(001)-oriented polar orthorhombic Hf0.5Zr0.5O2 (space group Pca2_1) between short-circuited (110)-oriented tungsten electrodes, 8 cation planes thick, ordered alloy, bcc W strained to fit the film, abrupt single-domain model, polarization counted from cubic fluorite, with 1/2 O added for each outermost cation at its top interface, at the bottom electrode
functional: r²SCAN+rVV10
remark: this method missed its lab check; includes any change in the interface's bonding
switching-induced shift of the electron injection barrier (P away from minus toward the electrode): -0.52 eV
effective screening length λ_eff: -0.041 Å